InZnHf₂ (P4/mmm) by HSE06 hybrid DFT (remark: doubtful) -> mean Fermi velocity 3.694 10⁵ m/s
Al₃Ti₂ (I4/mmm) by PET-OMAD-S (machine-learned potential) -> bulk modulus 91 GPa
Cu₂Rh₇Sr₃ (C2/m) by DFT (PBEsol) -> density of states within about 0.4 eV of the Fermi level 1.145 states/eV per atom
MoPt2-type Pt₂W, iridium-for-platinum substitution (Ir_Pt), 1 in 18 by r2SCAN-L (remark: doubtful: it includes the strain energy of another functional's geometry) -> substitution energy 0.03 eV
Al₃GaSb₄ (Amm2), neutral antimony interstitial (Sbᵢ), 32-atom cell, from the pure elements by LAK (remark: doubtful: it includes the strain energy of another functional's geometry) -> formation energy 4.04 eV
W₂TaHfSi₂ (Fmm2), neutral hafnium vacancy (V_Hf), 36-atom cell by mBEEF -> density of states within about 0.4 eV of the Fermi level 0.646 states/eV per atom
Mo₂NbTa₄C₇ (Cm), chromium-for-molybdenum substitution (Cr_Mo) (site 1 of 2), 1 in 6 by HSE06 hybrid DFT (remark: doubtful: the cell isn't fully relaxed) -> density of states within about 0.4 eV of the Fermi level 0.275 states/eV per atom, spin polarisation near the Fermi level 0.22 %, net spin moment of the cell 2.852 μB, largest spin moment on one atom 2.565 μB
UWB4 (Cmmm) by r2SCAN meta-GGA -> density of states within about 0.4 eV of the Fermi level 0.486 states/eV per atom, spin polarisation near the Fermi level 28.06 %
CuAuPt₂ (P6₃/mmc), zinc-for-copper substitution (Zn_Cu), 12.5% Zn by r2SCAN meta-GGA -> lattice constant a 2.771 Å, lattice constant c 18.11 Å, mean distance from the doped site to its 12 nearest neighbours 2.695 Å, change in volume per atom 0.218 %
Cd3Zn3S4Te2 (P3m1), neutral S vacancy (site 2 of 4), 36-atom cell, from the pure elements by DFT (PBEsol) -> formation energy 3.02 eV
Pt₃TaCa₂Ge₄ (C222) by r2SCAN meta-GGA -> density of states within about 0.4 eV of the Fermi level 0.377 states/eV per atom
Zn₉Mg₂Ca (C2/m) by DFT (PBEsol) (remark: doubtful: it relaxed to a cell whose proportions differ from the given one's by over 8%) -> bulk modulus 74 GPa
ZrTi2NbN4 (P4mm), Sn substituting for Ti (site 1 of 2), 1 in 8 by HSE06 hybrid DFT -> density of states within about 0.4 eV of the Fermi level 0.317 states/eV per atom
Ag2WSe4 (I-42m) by DFT-LDA (remark: doubtful: it includes the strain energy of another functional's geometry) -> formation energy -0.08 eV/atom
Ga₃ZnCa (I4̄m2), (1 0 0)-oriented surface, 4.2 Å film by r2SCAN meta-GGA -> mean distance to the nearest neighbour 2.662 Å, distance between the film's outermost nuclei 2.642 Å, shortest distance between two atoms 2.539 Å
AlInS₂ (P1̄) by DFT (PBEsol) -> volume 23.1 Å³/atom
AuRbK₂Br₂ (Imm2) by DFT (PBEsol) -> bulk modulus 14 GPa
Ru3CoNi2 (Cm) by MACE-MPA-0 (machine-learned potential) -> shear modulus (Hill average) 125.7 GPa, Young's modulus (Hill average) 321.3 GPa, Poisson's ratio (Hill average) 0.278, longitudinal speed of sound in a polycrystal 6.214 km/s, transverse speed of sound in a polycrystal 3.445 km/s, elastic Debye temperature 491.9 K
ZnCa₂O₃ (Cmc2₁) by DFT-LDA -> mean electron effective mass 0.41 m_e
GeTiSe3 (R-3) by rVV10 -> volume 23.6 Å³/atom
LiBC (P6₃/mmc), (112̄0)-oriented surface, 6.9 Å film by HSE06@PBE -> ionization energy 4.76 eV
La2PtAuGe4 (P-1) by r2SCAN meta-GGA -> computed band gap 0.00 eV
NiNaO₂ (Pmmn), (1 0 0)-oriented surface, 7.0 Å film by r2SCAN meta-GGA -> surface energy 1.91 J/m2
AlW₂V₃ (P4/mmm) by r2SCAN+D3(BJ) -> formation energy -0.14 eV/atom
Bi₂Ga (I4/mmm) by r2SCAN meta-GGA -> volume 28.5 Å³/atom
Zn₃Cd₂MgO₆ (Pm), copper-for-cadmium substitution (Cu_Cd) (site 1 of 2), 1 in 4 by HSE06 hybrid DFT (remark: doubtful: it includes the strain energy of another functional's geometry) -> substitution energy 0.99 eV
La₅BaSb₆ (C2/m), (0 1 0)-oriented surface, 6.9 Å film by HSEsol (remark: doubtful: it includes the strain energy of another functional's geometry) -> surface energy 1.13 J/m2
Zr₂HfS₄Se₂ (P3̄m1), neutral antisite zirconium on the hafnium sublattice (Zr_Hf), 63-atom cell by DD-r2SCANH -> computed widest gap near the Fermi level 1.413 eV, computed gap between filled and empty levels 1.413 eV
In₆Ag₃Sr₂ (P31m) by HISS -> density of states within about 0.4 eV of the Fermi level 0.342 states/eV per atom
delafossite CoPdO₂ (R3̄m), scandium-for-cobalt substitution (Sc_Co), 1 in 7 by r2SCAN meta-GGA -> lattice constant a 2.860 Å, lattice constant c 17.88 Å, mean distance from the doped site to its 6 nearest neighbours 2.049 Å, change in volume per atom 3.179 %
PdRh₃ (P4/mmm), (1 1 0)-oriented surface, 5.7 Å film by DFT (PBEsol) -> work function 5.09 eV
GaAg₂BaGe (P4/nmm), (1 0 0)-oriented surface, 9.1 Å film by HSE06 hybrid DFT -> density of states within about 0.2 eV of the Fermi level 0.496 states/eV per atom